{"formula": "H4MnO2Br2", "sg": "C2/m", "case": "neutral H vacancy, simulation box of 36 atoms", "xc": "DD-RSH-CAM", "remark": "not the ground state", "calculated gap between filled and empty levels [eV]": 3.893, "net spin moment of the cell [μB]": 19, "largest spin moment on one atom [μB]": 4.474}
{"formula": "stannite Cu2HgSiTe4", "sg": "I-42m", "case": "Zn-on-Si substitution, sublattice concentration 1/4", "xc": "GGA-PBEsol", "calculated gap between filled and empty levels [eV]": 0.000}
{"formula": "KNaMg2P2", "sg": "P4mm", "case": "Te-on-P substitution (site 2 of 2), sublattice concentration 1/8", "xc": "mTASK", "calculated gap between filled and empty levels [eV]": 0.000}
{"formula": "B7P2As3Sb2", "sg": "R3m", "case": "Ni substituting for B (next to 1 As and 3 P), 1 in 28", "xc": "GGA-PBEsol", "remark": "doubtful: the moment doesn't fit the electron count, so bands are partly filled on this k-mesh", "calculated gap between filled and empty levels [eV]": 0.000}
{"formula": "Ga3AlSe4", "sg": "P3m1", "case": "Bi-on-Se substitution (site 5 of 8), sublattice concentration 1/24", "xc": "PBEsol+D3(BJ)", "calculated gap between filled and empty levels [eV]": 0.000}
{"formula": "Sr2FeNbO6", "sg": "P2_1/c", "case": "neutral O vacancy (site 3 of 3), simulation box of 40 atoms", "experiment": "undoped Sr2FeNbO6 (cubic double perovskite, Fm-3m): band gap 2.06 eV", "xc": "r²SCAN", "remark": "not the ground state", "calculated gap between filled and empty levels [eV]": 0.000, "calculated widest gap near the Fermi level [eV]": 0.215}
{"formula": "theta-Al2O3", "case": "P-on-O substitution (site 1 of 3), sublattice concentration 1/36", "xc": "DD-RSH-CAM", "calculated gap between filled and empty levels [eV]": 3.328, "net spin moment of the cell [μB]": 1, "largest spin moment on one atom [μB]": 0.400}
{"formula": "MgLaCuP2", "sg": "P3m1", "case": "Sb-on-Mg substitution, sublattice concentration 1/6", "xc": "PBEsol+D3", "calculated gap between filled and empty levels [eV]": 0.000}